Computed values

PbSb2O6-type strontium metaantimonate (space group P-31m, No. 162), (0001)-plane biaxial strain: -2.4% by DFT (PBE) (remark: without LO-TO splitting) -> highest zone-center phonon 651 cm⁻¹
ordered W<sub>0.5</sub>Mo<sub>0.5</sub>Co<sub>3</sub> (space group P-6m2, No. 187) by PET-OMat-S (machine-learned potential) (remark: without LO-TO splitting) -> highest zone-center phonon 292 cm⁻¹
BaHg (space group Pm-3m) by optB86b-vdW (remark: without LO-TO splitting) -> highest zone-center phonon 76 cm⁻¹
RuPtNi<sub>6</sub>Si<sub>8</sub> (space group Pm, No. 6) by MACE-MPA-0 (machine-learned potential) (remark: without LO-TO splitting) -> highest zone-center phonon 391 cm⁻¹